Calculations on H3PO4-induced splitting of Sn(OH)2F-OSn(OH)3 (SnO2 model cluster) at its Sn–O bond under aqueous conditions (1 M etchant, 3 more waters treated explicitly, bond from the metal to the incoming group forms first) with ωB97M-V/SMD//B3LYP-D4 (remark: this method missed its lab check; no saddle was found, so a constrained structure stands in for it; includes the metal's uptake of water; the metal may hold too few waters; forms with a further bridge, which can be much lower, were left out) yield an electronic energy ΔEel of the second TS (H transfer with rupture of the Sn–O bond) referenced to the infinitely separated reactants of -163.4 kJ mol⁻¹.